Simulation summary

Compound; Space group; Method; Result
Ge3Mo3Ti2; #42; r²SCAN+rVV10; "density 8.26 g/cm³; decomposition energy (negative if stable) -3 meV atom⁻¹; crystal binding energy relative to isolated atoms 5.46 eV atom⁻¹; total DOS at the Fermi energy 0.60 per eV per atom"
LiSr2CuN2; Pmmm; HSE06 with spin-orbit coupling; calculated VBM–CBM gap 1.19 eV
AsNa6Sn; #187; DFT-r2SCAN; enthalpy of formation -0.35 eV atom⁻¹
Cu3HfLiTe4; #215; DFT-HSE06; calculated VBM–CBM gap 2.27 eV